{"compound": "Ca2PdAl3", "space_group": "P63/mmc", "system": "(0001) surface, ending in Pd over Ca and, on the other side, ending in Ca over 3 Al", "method": "r²SCAN", "mean E_surf [J/m^2]": 1.22, "mean direction-averaged surface stress (tensile positive) [N/m]": 0.8}
{"compound": "A15 Ta3Sb", "system": "(100) facet, outermost layer Ta2Sb, subsurface Ta and, on the other side, outermost layer Ta, subsurface Ta2Sb", "method": "r²SCAN", "mean E_surf [J/m^2]": 2.41, "mean direction-averaged surface stress (tensile positive) [N/m]": 2.0}
{"compound": "SrCo2Sn8", "space_group": "Cccm", "system": "(010) surface, ending in 2 Sn over 2 Sn and Sn and, on the other side, ending in 2 Sn over Sn", "method": "r²SCAN", "mean E_surf [J/m^2]": 0.61, "mean direction-averaged surface stress (tensile positive) [N/m]": 0.7}
{"compound": "tetragonal SnGa3Zn4Sr2", "space_group": "P-4m2", "system": "(001) facet, outermost layer Sr, subsurface Ga and, on the other side, outermost layer Zn, subsurface GaSn", "method": "r²SCAN", "mean E_surf [J/m^2]": 1.04, "mean direction-averaged surface stress (tensile positive) [N/m]": -0.1}